compound, space group, theory, result
cesium tetrafluoroaluminate (CsAlF4), P-62m, r2SCAN, electron effective mass in the ab plane 0.52 m₀; electron effective mass along [001] 0.72 m₀
PbS2O3, Pbca, r²SCAN+rVV10, electron effective mass along [001] 1.0 m₀; electron effective mass me* along the a direction 1.2 m₀; b-axis electron effective mass 2.6 m₀